{"compound": "trigonal SrAl₂Si₂", "space_group": "#164", "system": "(101̄1) facet, 6.5 Å slab", "method": "PBE", "electron affinity χ [eV]": 4.0}
{"compound": "PbCdTe2", "space_group": "R-3m", "system": "(10-10) surface, 6.5 Å film", "method": "PBE", "electron affinity χ [eV]": 4.1}